According to r2SCAN with HSE06 band edges, N replacing O in Na₂Te₂O₅ (space group C2/c) (Wyckoff position 8f (0.15, 0.5, 0.25)) (remark: further charges may be stable) has a (3+/−) CTL above the VBM of 1.06 eV and a (3+/−) CTL below the CBM of 3.02 eV.
At the r2SCAN meta-GGA level, CaSb₁₀O₁₀S₆(001) surface (space group C2/c) (terminated by O over S) shows a γ_surf of 0.42 J/m2.
At the HSE06 hybrid DFT level, the (100) surface of MgZn2F6 (space group P42/mnm) (ending in 3 F over MgZn2, from the bulk band edges) shows a conduction band minimum below the vacuum level of 3.75 eV.
At the HSE06 hybrid DFT level, Au₂S(100) surface (space group Pn3̄m) (terminated by half a plane of Au over S, from the bulk band edges) shows an ionization potential of 6.97 eV.
At the HSE06 hybrid DFT level, a H interstitial adjacent to a H interstitial in periclase (MgO) shows a binding energy for p-type limit, EF = Ev (> 0 is attractive) of -0.34 eV, a binding energy for EF = Ev + Eg/2 (> 0 is attractive) of -0.34 eV, a binding energy for n-type limit, EF = Ec (> 0 is attractive) of -0.04 eV and a binding energy for neutral pair from neutral constituents (> 0 is attractive) of 3.74 eV.
At the r2SCAN+rVV10 with HSE06 band edges level, In replacing Cd in MgHg₂CdTe₄ (space group I4̄2m) (growth conditions giving the lowest defect formation energy) shows a charge-state +1 formation energy (EF at the VB maximum) of -0.64 eV and a charge-state 0 formation energy (EF at the VB maximum) of 0.47 eV.
At the r2SCAN with HSE06 band edges level, a Ta vacancy defect in KTaS₅ (space group P2₁/c) (Wyckoff position 4e at (0.04, 0.07, 0.74)) (remark: further charges may be stable) shows a (+/0) CTL above the VBM of 0.64 eV, a (+/0) CTL below the CBM of 1.78 eV, a (0/−) CTL above the VBM of 2.18 eV and a (0/−) CTL below the CBM of 0.25 eV.
According to r2SCAN with HSE06 band edges, a Zn antisite on the W site in Zn₂WO₄ (space group C2/c) (remark: further charges may be stable) has a FWHM at 300 K of the luminescence from hole capture by a centre of charge -2 of 0.35 eV.
At the r2SCAN+rVV10 with HSE06 band edges level, a Hg vacancy defect in HgGa₄Sb₄Te (space group R3m) (growth conditions giving the lowest defect formation energy) shows a charge-state 0 formation energy (EF at the VB maximum) of 1.07 eV, a charge-state -1 formation energy (EF at the VB maximum) of 1.09 eV and a charge-state -2 formation energy (EF at the VB maximum) of 1.17 eV.
According to r2SCAN with HSE06 band edges, P replacing Si in pectolite (NaCa₂Si₃O₈(OH)) (2i site at (0.36, 0.76, 0.55), under the growth conditions most favorable for the defect) has a charge-state +1 formation energy (EF at the VB maximum) of -2.31 eV and a charge-state -1 formation energy (EF at the VB maximum) of 8.51 eV.
At the r2SCAN meta-GGA level, Sr₈Fe₃N₈(001) surface (space group C2/m) (terminated by Sr over N and N) shows a work function φ of 1.98 eV.
According to r2SCAN with HSE06 band edges, Al replacing Mg in MgCoBO₄ (space group Pnma) has a zero-phonon energy for hole capture at a centre of charge 0 of 3.26 eV, a Franck–Condon shift for hole capture at charge 0 of 0.50 eV, an average vibrational quantum for hole capture by a center of charge 0 of 76 meV, a S (Huang–Rhys, lower bound) for h⁺ capture at q = 0 of 6.6, a classical barrier height Eb for nonradiative h⁺ capture at q = 0 of 3.83 eV and an emission peak energy for radiative hole capture in charge state 0 of 2.76 eV.